Calculated properties

* CaMgSc2Zn4 in R-3m, rhombohedral, neutral point defect Sc_{Zn} (next to 3 Ca, 1 Mg, 4 Sc and 6 Zn), 32-atom host supercell: DFT-PBEsol average DOS within approximately ±0.4 eV of the Fermi level 0.654 states/eV per atom
* L12 FePt3: PBEsol+DMFT (remark: not the ground state) largest long-lived d-shell local moment in the paramagnetic state 2.935 Bohr magnetons, largest unscreened (instantaneous) d-shell local moment 3.072 Bohr magnetons
* Au2Nb in P6/mmm, hexagonal, point defect Ag_{Nb}, 1 in every 9 substituted: hybrid DFT (HSE06) average DOS within approximately ±0.4 eV of the Fermi level 0.318 states/eV per atom
* Sc2Al3N5 in Imm2, neutral N vacancy (next to 3 Al and 1 Sc), 50-atom cell, from the pure elements: DFT-PBEsol defect formation enthalpy ΔH_f 4.45 eV
* cubic tungstia, point defect Ag_{W}, 1 in every 8 substituted: DFT-PBEsol (remark: doubtful: the cell isn't fully relaxed) substitution energy E_sub 12.68 eV
* BaBiCuTe3(010) surface in P21/m, monoclinic, d_slab = 4.4 Å: hybrid DFT (HSE06) γ_surf 0.28 J/m2
* Bi3LiO12Sr4 in Im-3m, cubic: DFT (r2SCAN) V/N 14.6 Å³ per atom
* AgAu2C6Na3 in C2/m, monoclinic: hybrid DFT (HSE06) ΔH_f 0.27 eV per atom